DFT results

1. (10-10) Li2TeF6 surface in #162, 13.1 Å film: DFT-PBEsol calculated min. direct gap 4.283 eV
2. Co3GaGe2 in P6/mmm: DFT-r2SCAN lattice constant a 4.955 Å, c 3.831 Å
3. Al2ScN3 in #187, Hg at the Al position (Hg_Al) (site 1 of 3), 1 in 12: B3PW91 calculated maximum gap around the Fermi energy 1.879 eV, calculated energy gap between occupied and unoccupied states 1.434 eV, net spin magnetic moment per cell 1 Bohr magnetons, largest single-site spin moment (m_max) 0.167 Bohr magnetons
4. (110) Mo4W2Nb surface in #107, 11.1 Å film: PET-OMat-S (machine-learned potential) surface energy per unit area 2.85 J/m²